crystal & space group & system & functional & donor transition level of the dopant below the conduction-band minimum [eV] & min(ET − EV, EC − ET) for the deepest defect level [eV] \\
\hline
FeSbSe & P21/c & cobalt incorporated on the iron sublattice & r2SCAN, against HSE06's band edges & 0.39 & 0.39 \\